Calculated properties

Compound & Symmetry & System & Functional & Remark & Result & lab value \\
\hline
GaIn₃N₅Sc & R3m, #160 & neutral point defect Va_N (next to 3 In and 1 Sc), 30 atoms/cell & DD-r2SCANH & - & computed largest energy gap near the Fermi level 1.530 eV; computed ε(lowest unoccupied) − ε(highest occupied) 0.000 eV; maximum spin magnetic moment on a single atom 0.083 μB & - \\
CdF₆Rh & R-3, #148 & neutral point defect Oᵢ, 32 atoms/cell & r2SCAN+D3(BJ) & - & computed largest energy gap near the Fermi level 1.568 eV; computed ε(lowest unoccupied) − ε(highest occupied) 0.393 eV & - \\
Al₄GaInP₆ & P3m1, #156 & neutral point defect Al_In, 48 atoms/cell & HSE06 hybrid DFT & - & computed largest energy gap near the Fermi level 2.018 eV; computed ε(lowest unoccupied) − ε(highest occupied) 2.018 eV & - \\
Sc3In3Ga2N8 & Cm & - & evGW@r2SCAN & - & computed largest energy gap near the Fermi level 2.108 eV; computed ε(lowest unoccupied) − ε(highest occupied) 2.108 eV & - \\
Al₃GaInSb₅ & R3m, #160 & - & HSE06 hybrid DFT & - & computed largest energy gap near the Fermi level 0.842 eV; computed ε(lowest unoccupied) − ε(highest occupied) 0.842 eV & - \\
CdMg₂O₇Zn₄ & R3m, #160 & neutral point defect Mg_Zn (site 1 of 4), 42 atoms/cell & DFT-LDA & - & computed largest energy gap near the Fermi level 0.745 eV; computed ε(lowest unoccupied) − ε(highest occupied) 0.745 eV & - \\
wurtzite-stannite CdCu₂Se₄Si & - & - & r2SCAN0 & - & computed largest energy gap near the Fermi level 2.488 eV; computed ε(lowest unoccupied) − ε(highest occupied) 2.488 eV & - \\
CdGeP₂ chalcopyrite & - & - & HSE06 hybrid DFT & - & computed largest energy gap near the Fermi level 1.762 eV; computed ε(lowest unoccupied) − ε(highest occupied) 1.762 eV & band gap 1.8 eV (0 K) \\
wolframite InTaO4 & P2/c & H substituting for O (next to 1 In and 2 Ta), 12.5% H & DFT-LDA & - & computed largest energy gap near the Fermi level 2.933 eV; computed ε(lowest unoccupied) − ε(highest occupied) 0.000 eV & - \\
S₃SeTaTl₃ & R3m, #160 & point defect Cd_Tl, on 1 of 12 sublattice sites & HSE06 hybrid DFT & - & computed largest energy gap near the Fermi level 1.382 eV; computed ε(lowest unoccupied) − ε(highest occupied) 0.661 eV; total spin moment ms of the cell 1 μB; maximum spin magnetic moment on a single atom 0.307 μB & - \\
ordered ZnSe₀.₁₂₅Te₀.₈₇₅ & P3m1, #156 & neutral point defect Hᵢ, 48 atoms/cell & HSE06 hybrid DFT & - & computed largest energy gap near the Fermi level 2.138 eV; computed ε(lowest unoccupied) − ε(highest occupied) 0.000 eV & - \\
cubic O₇V₂Zr & Pa-3, #205 & point defect Sb_Zr, on 1 of 4 sublattice sites & AK13 & - & computed largest energy gap near the Fermi level 2.730 eV; computed ε(lowest unoccupied) − ε(highest occupied) 0.000 eV & undoped O7V2Zr (Pa-3): optical gap 2.05 eV (ceramic, 298 K, UV-vis absorption) \\
monoclinic BaLiO₄P & - & - & DD-RSH-CAM & - & computed largest energy gap near the Fermi level 8.848 eV; computed ε(lowest unoccupied) − ε(highest occupied) 8.848 eV & - \\
beta-GaS & P63/mmc & Re substituting for S, 1 in 16 & RS-DDH & - & computed largest energy gap near the Fermi level 1.462 eV; computed ε(lowest unoccupied) − ε(highest occupied) 1.462 eV; total spin moment ms of the cell 3 μB; maximum spin magnetic moment on a single atom 2.342 μB & undoped GaS (P63/mmc): band gap 2.5 eV \\
rhombohedral Bi₂Se₃ & - & point defect Sr_Bi, on 1 of 14 sublattice sites & HSE06+D3(BJ) & - & computed largest energy gap near the Fermi level 1.004 eV; computed ε(lowest unoccupied) − ε(highest occupied) 0.000 eV & undoped Bi2Se3 (tetradymite, R-3m): band gap 0.27 eV (298 K) \\
F₆GaIn₂Na & Fm-3m, #225 & point defect Al_Ga, on 1 of 4 sublattice sites & HSE06 hybrid DFT & - & computed largest energy gap near the Fermi level 4.158 eV; computed ε(lowest unoccupied) − ε(highest occupied) 4.158 eV & - \\
Sc2CdSe4 & I41/amd & Ti substituting for Sc, 1 in 8 & Hartree-Fock & - & computed largest energy gap near the Fermi level 7.748 eV; computed ε(lowest unoccupied) − ε(highest occupied) 7.748 eV & - \\
LiPSr & P4/nmm, #129 & point defect Te_P, on 1 of 16 sublattice sites & DFT-LDA & - & computed largest energy gap near the Fermi level 0.805 eV; computed ε(lowest unoccupied) − ε(highest occupied) 0.000 eV & - \\
Chevrel-phase Mo₃Se₄ & - & point defect Te_Se (3-fold site), on 1 of 16 sublattice sites & CAM-B3LYP & doubtful: the cell isn't fully relaxed & computed largest energy gap near the Fermi level 2.602 eV; computed ε(lowest unoccupied) − ε(highest occupied) 2.602 eV & undoped Mo3Se4 (Chevrel phase, R-3): band gap 0 eV (a metal, no gap) \\
Ca₂PbSrTe₄ & P2/m, #10 & neutral point defect Hᵢ, 32 atoms/cell & HSE12s & doubtful & computed largest energy gap near the Fermi level 0.975 eV & - \\
N₃NbSr₂ & C2/c, #15 & point defect Ta_Nb, on 1 of 4 sublattice sites & B1WC & - & computed largest energy gap near the Fermi level 3.466 eV; computed ε(lowest unoccupied) − ε(highest occupied) 3.466 eV & - \\
CaAg2SnS4 & I-42m & neutral Ag vacancy, 32-atom cell & HSE06 hybrid DFT & - & computed largest energy gap near the Fermi level 2.155 eV; computed ε(lowest unoccupied) − ε(highest occupied) 0.000 eV & - \\
MgY2Te4 & I41/amd & - & B1WC & - & computed largest energy gap near the Fermi level 1.346 eV; computed ε(lowest unoccupied) − ε(highest occupied) 1.346 eV & - \\
F₅GaTi & C2/c, #15 & point defect La_Ti, on 1 of 4 sublattice sites & HSE06 hybrid DFT & doubtful & computed largest energy gap near the Fermi level 2.342 eV & - \\